Crystal  Case  Functional  Remark  W 4f7/2 binding energy (referenced to the Fermi level, calibrated to one measured line) [eV]  XPS chemical shift of W 4f7/2 from the substrate component [eV]  Initial-state contribution to the substrate-referenced tungsten 4f7/2 binding-energy shift [eV]  Final-state contribution to the W 4f7/2 core-level shift relative to the substrate peak [eV]
clean W(110) surface  surface W atom (bonded to 10 W, and to Br and Hf of the adsorbate; level with the adsorbate-free surface's top heavy atom; one of 4 alike) beside reacted HfBr4 (split into Br2Hf (on W) and 2 × Br (on W)), surface coverage 0.88 nm⁻²  r2SCAN ΔSCF on r2SCAN+rVV10 geometries  its lab check passed, but had no case like this; other products may be lower  31.07  -0.32  -0.23  -0.09